compound & symmetry & method & refractive index from the r2SCAN meta-GGA & birefringence calculated with r²SCAN \\
\hline
NaMoO$_3$F & Pc & r2SCAN, on the structure from HSE06, of the electrons alone, at long wavelengths & 1.781 & 0.355 \\
MgZnSi2O6 & Pbca & r2SCAN, on the structure from r2SCAN+rVV10, of the electrons alone, at long wavelengths & 1.706 & 0.018 \\
monoclinic ScOF & P21/c & r2SCAN, on the structure from HSE06, of the electrons alone, at long wavelengths & 1.871 & 0.178 \\